crystal & space group & system & functional & remark & result \\
\hline
MoOCl_ads → MoCl_ads + O_ads on silicon-terminated Mo$_{5}$Si$_{3}$(110) & - & - & rev-vdW-DF2 & the saddle has no imaginary mode on a rigid slab & length of the breaking Mo-O bond in the transition state 3.36 Å; Bader charge on the adsorbate in the transition state (net) -0.96 e; ZPE difference between transition state and initial state -0.01 eV \\
Ni$_{8}$Bi$_{8}$SI & P4 & structure optimized with r2SCAN & r2SCAN + Boltzmann transport with a constant relaxation time & this method missed its lab check on Hall coefficients for a constant mean free path; a component's sign depends on the scattering that is assumed; so anisotropic that a polycrystal's value can lie far from the mean & low-field Hall coefficient R$_{0}$ for H ∥ a at T = 295 K -1.73 ×10⁻¹⁰ m³/C; 295 K low-field ordinary Hall coefficient (B along c, electrons negative, holes positive) -20.8 ×10⁻¹⁰ m³/C; directional mean of the ordinary Hall coefficient for ω$_{cτ}$ ≪ 1 at 295 K (R$_{H}$ < 0 for electrons) -8.08 ×10⁻¹⁰ m³/C \\
diamond cubic Si & Fd-3m & Pt on Si's site next to interstitial H, charge 0, Cs symmetry, local vibrational mode: the 3rd highest of 3, a bend or wag of H across its bond to Pt & r²SCAN & - & KE(defect H)/KE(mode) 0.90; fraction of the mode's kinetic energy on a nearby Si atom 0.04; displacement angle θ relative to ⟨110⟩ (defect H) 8 degrees \\
the gas-phase dissociative electron attachment e⁻ + C5Me5 → C9H12 (SMILES CC1=C(C)C(C)=C(C)[C]1) + CH3⁻ & - & parent molecule: pentamethylcyclopentadienyl radical & B2GP-PLYP-D3(BJ)//ωB97X-D3(BJ) & not checked against measurements & thermochemical threshold at 0 K 4.49 eV \\